Calculated properties

[r2SCAN+rVV10] amorphous organosilicate dielectric (SiCOH) averaging 0.67 methyl groups per silicon atom (simulated as Si27C18O45H54), one CH4 molecule, transition state with a closest contact of 2.03 Å between two H atoms, at the bottleneck of one cell, centered 1.69 Å from the nearest atom of the glass before insertion (remark: the glass is a bond-switching model): ω_harm of the guest (highest mode, fixed host) = 3200 cm^-1, 2nd highest harmonic frequency of the guest (host atoms fixed) = 3150 cm^-1, guest harm. vib. freq. (3rd highest, glass fixed) = 3130 cm^-1, guest harm. vib. freq. (4th highest, glass fixed) = 3030 cm^-1, guest harm. vib. freq. (5th highest, glass fixed) = 1550 cm^-1, guest harm. vib. freq. (6th highest, glass fixed) = 1550 cm^-1